Calculated properties

r²SCAN and r²SCAN+rVV10 run on BaSr2Sb2 (#164) finished: electronic permittivity = 6.95, ionic permittivity = 6.28, refractive index = 2.64, birefringence = 0.070, reflectance below the gap = 0.202, electronic polarisability = 33.4 Å³ per formula unit
DFT (r2SCAN) run on MgHgSi2As4 (I-4) (remark: signs depend on the cell's orientation) finished: second-harmonic coefficient (d14) = 129 pm/V, second-harmonic coefficient (d31) = -14.4 pm/V
DFT (r2SCAN) run on Ta2O5 (#8) (remark: signs depend on the cell's orientation) finished: piezoelectric strain coefficient (d11) = -4.5 pC/N, piezoelectric strain coefficient (d12) = 2.2 pC/N, piezoelectric strain coefficient (d13) = 4.0 pC/N, piezoelectric strain coefficient (d15) = 0.7 pC/N, piezoelectric strain coefficient (d24) = -2.2 pC/N, piezoelectric strain coefficient (d26) = 5.4 pC/N
r²SCAN+rVV10 run on NaHoSe2 (R-3m), at 600 K finished: lattice thermal conductivity within one 100 nm grain (a) = 2.0 W/(m K), lattice thermal conductivity within one 100 nm grain (b) = 2.0 W/(m K), lattice thermal conductivity within one 100 nm grain (c) = 0.70 W/(m K)
DFT (r2SCAN) run on BeGeP2 (#122), at T = 300 K finished: cubic forces at classical thermal displacements percent of harmonic = 14, four phonon percent of heat carrying phonons scattering = 5, tunnelling percent of conductivity = 0.00
r²SCAN+SOC run on CaAsO3 (P-1), holes finished: Seebeck coefficient at 300 K (doping 1e+18 per cm³) = 705 μV/K, Seebeck coefficient at 300 K (doping 1e+19 per cm³) = 506 μV/K, Seebeck coefficient at 300 K (doping 1e+20 per cm³) = 308 μV/K, Seebeck coefficient at 300 K (doping 1e+21 per cm³) = 113 μV/K
DFT (r2SCAN) run on CaO2 (#33) finished: rms displacement along one axis at 0 K (Ca) = 0.046 Å, rms displacement along one axis at 0 K (O) = 0.060 Å
r²SCAN+rVV10 run on ErSeI (Pmmn), at 300 K finished: lattice thermal conductivity within one 100 nm grain (a) = 3.0 W/(m K), lattice thermal conductivity within one 100 nm grain (b) = 2.6 W/(m K), lattice thermal conductivity within one 100 nm grain (c) = 0.42 W/(m K)